First-principles data

rhombohedral TlGdSe2 [#166], U: 5, valence: 3 / r2SCAN+U, with Gd³⁺ and U = 5 eV / uppermost filled 4f level position calculated with r2SCAN + Hubbard U -8.2 eV / position of the lowest unoccupied 4f level (r2SCAN+U) 3.6 eV